Calculated properties

lanthanum zinc oxide La$_2$ZnO$_4$ [P4$_2$/ncm], (100) slab / r²SCAN / surface energy 0.99 J/m2
Au2(SeO3)2(SeO4) [Cmc21], (001) surface / r2SCAN+rVV10 (remark: may be polar) / surface energy 0.41 J/m2
lithium copper indium telluride LiCu$_7$In$_8$Te$_{16}$ [I-4], (100) slab / r²SCAN / surface energy 0.35 J/m2
titanium nickel germanide Ti$_2$Ni$_3$Ge [P6$_3$/mmc], (11-23) slab / r²SCAN / surface energy 2.19 J/m2
bismuth copper vanadium oxide Bi$_4$Cu$_3$V$_2$O$_{14}$ [P-1], (122) slab / r2SCAN+U / surface energy 0.65 J/m2
strontium niobium oxide Sr$_2$NbO$_4$ [Cmce], (111) slab / r²SCAN / surface energy 0.87 J/m2
hafnium zirconium carbide Hf$_3$ZrC$_2$ [R-3m], (01-15) slab / r²SCAN / surface energy 2.08 J/m2
(100)-oriented Cu$_2$HgSnSe$_2$S$_2$ surface [C2] / r²SCAN / surface energy 0.30 J/m2
Zr2Fe3Al [P63/mmc], (10-12) surface / r²SCAN / surface energy 2.26 J/m2
Dy-Fe-Al compound Dy$_2$Fe$_{12}$Al$_5$ [R3m], (01-12) slab / r²SCAN / surface energy 1.96 J/m2
KCuO$_2$ (potassium cuprate(III)) [Cmcm], (010) slab / r²SCAN / surface energy 0.38 J/m2
scandium cobalt iridium boride Sc$_2$CoIr$_5$B$_2$ [P4/mbm], (110) slab, without spin polarization / r²SCAN / surface energy 2.46 J/m2